| formula | space group | case | method | remark | result |
|---|---|---|---|---|---|
| AgBaAsO4 | #63 | - | DFT-PBEsol | - | harmonic mean of the directional hole effective masses 1.578 m_e |
| bcc columbium | - | (001) biaxial strain, ε_∥ = +2%, ε_⊥ = 0 | EAM (force field) | - | ΔE vs. the undeformed cell 14.96 meV per atom; average in-plane normal stress (+ tensile, − compressive) 6.468 GPa |
| CaBa2Se3 | #164 | - | GLLB-SC | - | average electron effective mass 0.43 m_e |
| Al2GaBN4 | #6 | - | DFT-PBEsol | doubtful | harmonic mean of the directional hole effective masses 0.790 m_e |
| SnInAs | #216 | - | PET-OMat-S (machine-learned potential) | doubtful: the cell is unstable against strain in DFT | elastic stiffness coefficient c11 52.25 GPa; elastic stiffness coefficient c12 48.16 GPa; elastic stiffness coefficient c44 -9.50 GPa |
| NbTiY2Ge2 | #115 | - | LAK | doubtful: it includes the strain energy of another functional's geometry | formation energy from the elements -0.69 eV atom⁻¹ |
| Hg6S5Se | #160 | - | DFT-r2SCAN | without LO-TO splitting | highest Γ-point phonon frequency 279 cm^-1 |
| SnGeSi2O8 | P2/m | - | DFT-PBEsol | - | harmonic mean of the directional hole effective masses 1.312 m_e; Voigt–Reuss–Hill shear modulus 145.2 GPa; E_Hill 365.3 GPa; Poisson's ratio (Voigt–Reuss–Hill average) 0.258; longitudinal wave velocity of the polycrystalline aggregate 8.902 km/s |